Simulation summary

r²SCAN-D4//ωB97X-D3(BJ) run on gaseous NbF4, name: niobium tetrafluoride (remark: not checked against measurements) finished: vertical IP = 8.71 eV, adiabatic ionization energy (AIE) = 8.00 eV, EA_v = 0.36 eV, EA (adiabatic) = 1.33 eV, anion vertical electron detachment energy (VEDE) = 2.13 eV
r²SCAN+rVV10 run on amorphous HfO2 surface bearing 6.7 OH groups per nm², reaction O-H* + HfCp(NMe2)3 → O-Hf(C5H5)(NMe2)2* + HNMe2 (HfCp(NMe2)3 = (cyclopentadienyl)tris(dimethylamido)hafnium) at a full inhibitor layer of trimethoxy(propyl)silane (bound by Si(nPr)(OMe)3 + H* → SiC5H13O2* + CH4O; 2.5 per nm²), less one molecule per cell,, simulation cell cross-section 1.19 nm² (remark: not checked against measurements; one patch of a glass that a learned potential made) finished: ΔE‡ relative to the separated reactants = 0.49 eV, activation barrier relative to the adsorbed state = 1.55 eV, increase in TS energy caused by the inhibitor, relative to the uninhibited surface, each at its best site = 2.22 eV, energy change of reaction from isolated reactants to adsorbed products = -0.29 eV, reaction energy from the separated reactants to the separated products = -0.33 eV
r²SCAN-D4//PBE0-D3(BJ) run on gas-phase reaction Ba(MeCp)2 → Ba(MeCp) + MeCp (remark: not checked against measurements) finished: DH_298 (bond dissociation enthalpy) = 344.5 kJ mol⁻¹
r²SCAN ΔSCF run on a-InGaZnO (In:Ga:Zn = 1:2:1), Ga atom (with a share of the trapped electrons; neighbours O at 1.84, 1.86 and 1.99 Å; nearest metal Ga at 2.47 Å; 1.64 Å from the defect) at an O vacancy (charge 0; the missing O was bonded to 3 Ga; nearest metals Ga at 1.6 Å, Ga at 1.6 Å, Ga at 2.4 Å, Ga at 3.2 Å and Zn at 3.4 Å) (remark: not checked against measurements; a learned potential made the glass) finished: Ga 2p core-level binding energy shift relative to the Ga average in the defect-free film = -0.52 eV
HSE06 (relaxed in HSE06) run on one added water molecule (whole or as two hydroxyls) in amorphous In-Ga-Zn oxide (In:Ga:Zn = 5:1:3), at a site beside a void where it rests at charge 0 as two hydroxyls, with O bonded to In at 2.15 Å, In at 2.31 Å, and O bonded to Zn at 2.25 Å, In at 2.35 Å, In at 2.42 Å (remark: a learned potential made the glass; not checked against measurements, and a related check on crystals missed; one site in one model; includes a lasting rearrangement of the glass) finished: energy of two hydroxyls relative to the intact molecule = -1.16 eV
RPBE//r²SCAN+rVV10 run on initially unpassivated molybdenum (110) surface with chlorine adsorbed to an areal density of 10.7 atoms/nm², removal of one surface atom as MoCl(g), 0.84 nm^2 surface supercell (remark: not checked against measurements; an upper bound) finished: E_removal (easiest site found, any ligands from the surface) = 4.76 eV
LC-ωPBE-D3(BJ)/SMD//B3LYP-D4 run on Si–O bond-breaking reaction in the etching of SiO2 by aqueous HF2⁻ with NH4⁺, modeled by the Si(OH)F2-OSiH3 cluster, associative route in 1 M pre-associated etchant with 3 extra explicit solvent waters (remark: this method missed its lab check) finished: Gibbs free energy barrier at 25 °C (largest rise from the reactants or any preceding minimum) = 43.6 kJ mol⁻¹, log10 of the per-bond transition state theory rate in s⁻¹ at 25 °C with 1 M preformed etchant complex = 5.1
transition-state theory on HSE06-D3(BJ)//r²SCAN+rVV10 run on amorphous WO3 with 4.1 OH per nm² (a model of tungsten's native oxide), reaction HfCp(OMe)3 → Hf(C5H5)(OMe)2* + OMe* (HfCp(OMe)3 = (cyclopentadienyl)trimethoxohafnium), 1.46 nm² cell, gas at 10 Pa (remark: r2SCAN+rVV10 missed its lab check on sticking probabilities; a lower path may exist; a structure isn't fully relaxed; one patch of a glass that a learned potential made; other bonds change too; the adsorbed molecule has a nearly broken bond; with estimated vibrations) finished: log10 of the first-order rate constant for reaction of the adsorbed species, in s⁻¹, at 250 °C = 9.4
r²SCAN+rVV10 run on polar orthorhombic Hf0.5Zr0.5O2 (space group 29) with cation-site Er at 6.25% and compensating O vacancies on 1.56% of the O sublattice, one Hf15Zr15Er2O63 quasi-random supercell as a single-domain (001) film, equibiaxial strain of -2%, Voigt axes set with 1 on the long axis and 3 on the polarization vector counted from the fluorite structure (remark: not checked against measurements) finished: elastic constant C44 = 90 GPa, elastic constant C55 = 92 GPa, elastic constant C66 = 135 GPa
rev-vdW-DF2 run on the reaction SiCl2(CH3)2* → SiCl2CH3* + CH3* on Ru(0001) (remark: not checked against measurements) finished: ΔE_rxn (species adsorbed separately) = -1.39 eV
PBEsol run on Au (Fm-3m, no. 225), diffusion of Au-site Zr via Au vacancies, path: the lowest for long-range travel (remark: this method missed its lab check) finished: volume of migration, defined as +∂Em/∂p = 2.1 Å3, strain derivative of the migration barrier for biaxial strain in the (111) plane (tensile positive), minimum over orientations = -25 meV/%, strain derivative of the migration barrier for biaxial strain in the (111) plane (tensile positive), maximum over orientations = -4 meV/%, lowest (signed) strain coefficient of the migration energy among orientations, under uniaxial tension along [100] = -64 meV/%, maximum strain derivative of the migration barrier over orientations, uniaxial stress along [100] (tensile strain positive) = 30 meV/%
rev-vdW-DF2 run on Ta(N(CH3)2)4N adsorbed on N-terminated ε-TaN(10-11) (remark: some starts fell apart, so it may be short-lived) finished: smallest bond length between Ta of the adsorbate and N of the surface = 2.21 Å, shortest adsorbate-surface Ta-Ta bond length = 2.89 Å, smallest bond length between N of the adsorbate and Ta of the surface = 2.06 Å, d(C–H) in the adsorbate = 1.14 Å, longest Ta-N bond length in the adsorbate = 2.23 Å, longest C-N bond length in the adsorbate = 1.48 Å